According to r2SCAN, ordered Mg2Sn0.5Ge0.5 (#123) has an in-plane (ab) hole effective mass of 0.29 m_0 and a mh* along c of 0.34 m_0.
At the r²SCAN+rVV10 level, Na2Pb3Br8 (C2/m) shows a hole band mass in a direction inclined at 20° to [100] of 1.6 m_0, a hole effective mass mh* at 20° from the (001) normal of 4.5 m_0 and a b-axis hole effective mass of 6.5 m_0.
According to r²SCAN+rVV10, C3H3F3NNaO3S (#62) has a mh* along c of 3.1 m_0 and a b-axis hole effective mass of 11 m_0.
At the r²SCAN+rVV10 level, Pb2PtBr8 (C2/m) shows an out-of-plane hole effective mass (⊥ ab) of 1.1 m_0, a b-axis hole effective mass of 1.6 m_0 and an a-axis hole effective mass of 8.5 m_0.
According to r2SCAN, Rb2Na3IO6 (C2/m) has a hole band mass in a direction inclined at 16° to [100] of 5.0 m_0 and a hole effective mass mh* at 16° from the (001) normal of 12 m_0.
According to r2SCAN, Gd(SO3)F (P21/m) has an a-axis hole effective mass of 1.2 m_0, an out-of-plane hole effective mass (⊥ ab) of 8.3 m_0 and a b-axis hole effective mass of 23 m_0.
At the r2SCAN level, VCu3Te3S (#160) shows an in-plane (ab) hole effective mass of 0.37 m_0 and a mh* along c of 0.74 m_0.
At the r²SCAN+U level, CrBa2O4 (#62) shows a b-axis hole effective mass of 4.1 m_0, an a-axis hole effective mass of 20 m_0 and a mh* along c of 44 m_0.
According to r²SCAN+rVV10, NbP2Se6 (P1) has a hole eff. mass (22° from bc-plane normal) of 2.0 m_0, a hole mass mh at 22° off the b-axis of 3.9 m_0 and a mh* at 21° from [01−1] of 6.5 m_0.
At the r2SCAN level, A-type praseodymium(III) oxide shows an in-plane (ab) hole effective mass of 2.9 m_0 and a mh* along c of 1.4 m_0.
At the r²SCAN+U level, Mn5Cr3O16 (Cm) shows an a-axis hole effective mass of 1.6 m_0, a b-axis hole effective mass of 3.0 m_0 and a mh* along c of 35 m_0.
At the r²SCAN+rVV10 level, KHg(CN)2Cl·H2O (#62) shows a b-axis hole effective mass of 0.59 m_0 and an a-axis hole effective mass of 0.61 m_0.
According to r2SCAN, BeSiO3 (Ibam) has a mh* along c of 1.4 m_0, an a-axis hole effective mass of 3.0 m_0 and a b-axis hole effective mass of 3.5 m_0.
At the r2SCAN level, magnesium zirconate (MgZrO3) (#161) shows an in-plane (ab) hole effective mass of 6.3 m_0 and a mh* along c of 4.0 m_0.
At the r²SCAN+U+rVV10 level, VMgBr4 (#10) shows a b-axis hole effective mass of 7.0 m_0, a hole band mass in a direction inclined at 4° to [100] of 8.3 m_0 and a hole effective mass mh* at 4° from the (001) normal of 21 m_0.
According to r²SCAN+U, MnTiMoO6 (P42nm) has an in-plane (ab) hole effective mass of 3.5 m_0 and a mh* along c of 11 m_0.
According to r²SCAN+rVV10, C6H13Cl3CoN2 (#4) has a mh* at 8° from [10−1] of 25 m_0 and a b-axis hole effective mass of 37 m_0.
At the r2SCAN level, Sn2SrBa2O7 (#139) shows an in-plane (ab) hole effective mass of 5.4 m_0 and a mh* along c of 4.2 m_0.
According to r²SCAN+rVV10, C8H12O4 (#2) has a hole band mass in a direction inclined at 10° to [100] of 6.7 m_0 and a hole effective mass mh* at 3° from [001] of 14 m_0.
According to r2SCAN, Ba2PN3 (#2) has a hole mass mh at 19° off the b-axis of 1.6 m_0, a hole effective mass mh* at 25° from the (001) normal of 1.7 m_0 and a hole band mass in a direction inclined at 27° to [100] of 4.7 m_0.
At the r²SCAN+rVV10 level, C16H13NO5S2Se (P21) shows a b-axis hole effective mass of 14 m_0 and a hole effective mass perpendicular to the bc plane of 31 m_0.
At the r²SCAN+rVV10 level, Rb4Br3F (#13) shows a hole effective mass mh* at 9° from [001] of 2.3 m_0, a hole eff. mass (9° from bc-plane normal) of 11 m_0 and a b-axis hole effective mass of 20 m_0.
According to r2SCAN, BiBa2SbO6 (#12) has a hole effective mass mh* at 2° from [001] of 0.59 m_0, a b-axis hole effective mass of 0.60 m_0 and a hole eff. mass (2° from bc-plane normal) of 2.5 m_0.
At the r²SCAN+U level, Fe2Ca3Si4O14 (#15) shows a mh* along c of 1.3 m_0, a b-axis hole effective mass of 19 m_0 and a hole effective mass perpendicular to the bc plane of 22 m_0.